Simulation summary

Crystal & Space group & Method & Mean density of states in a window of roughly ±0.4 eV centred on EF [states/eV per atom] \\
\hline
WCu5 & P6322 & SCAN & 0.569 \\